Task: estimate the r2SCAN on HSE06 geometries result for a Rh atom occupying a Zr lattice site (RhZr) in monoclinic ZrO2 in P2_1/c (charge +2, spin 3/2, about C1 symmetry, nucleus: Zr with 7 O at 2.03 to 2.29 Å, 3.8 Å from the atom with the most spin) (remark: hardly checked against measurements for such a metal; a lower, rearranged state exists; the isotropic part is numerically unsure by about 3 MHz; the isotropic part lacks core polarization; in a test radical the isotropic part was over 25% off the all-electron value).
Answer: ⁹¹Zr isotropic hyperfine coupling constant 2.88 MHz